{"formula": "bare W(110) surface", "case": "surface W atom (bonded to H and 10 W, and to Br of the adsorbate; 0.1 Å above the adsorbate-free surface's top heavy atom) beside reacted HBr (split into Br (on W) and H (on W)), at a coverage of 0.88/nm²", "xc": "r2SCAN ΔSCF on r2SCAN+rVV10 geometries", "remark": "its lab check passed, but had no case like this; other products may be lower", "BE(W 4f7/2) relative to the Fermi edge with single-line experimental calibration [eV]": 31.37, "W 4f7/2 binding energy shift relative to the substrate peak [eV]": -0.02, "initial-state contribution to the W 4f7/2 core-level shift relative to the substrate peak [eV]": 0.14, "core-hole screening contribution to the W 4f7/2 BE shift relative to the substrate signal [eV]": -0.16}